Calculated properties

reaction Ru(C2H5)Cp(CO)2(g) + 16 O3(g) → Ru(s) + 9 CO2(g) + 5 H2(g) + 16 O2(g) / optB88-vdW//rev-vdW-DF2 (remark: this method missed its lab check, putting depositions too far uphill) / ZPE-uncorrected reaction energy (electronic energies only) -54.08 eV / Gibbs free energy of reaction at 200 °C and 1 bar partial pressure of each gas -62.89 eV / Gibbs free energy of reaction at 300 °C and 1 bar partial pressure of each gas -64.61 eV / Gibbs free energy of reaction at 400 °C and 1 bar partial pressure of each gas -66.30 eV
net reaction Mo(CH2CHCH2)4(gas) + 12 H2O(gas) → Mo(solid) + 12 CO(gas) + 22 H2(gas) / optB88-vdW//rev-vdW-DF2 (remark: this method missed its lab check, putting depositions too far uphill) / ZPE-uncorrected reaction energy (electronic energies only) 18.34 eV / Gibbs free energy of reaction at 200 °C and 1 bar partial pressure of each gas 0.37 eV / Gibbs free energy of reaction at 300 °C and 1 bar partial pressure of each gas -2.40 eV / Gibbs free energy of reaction at 400 °C and 1 bar partial pressure of each gas -5.22 eV
the reaction Rh(CH2CHCH2)3(g) + 9 O2(g) → Rh(s) + 9 CO2(g) + 15/2 H2(g) / RPBE//rev-vdW-DF2 (remark: this method missed its lab check, putting depositions too far uphill) / ZPE-uncorrected reaction energy (electronic energies only) -35.82 eV / Gibbs free energy of reaction at 200 °C and 1 bar partial pressure of each gas -40.30 eV / Gibbs free energy of reaction at 300 °C and 1 bar partial pressure of each gas -41.01 eV / Gibbs free energy of reaction at 400 °C and 1 bar partial pressure of each gas -41.75 eV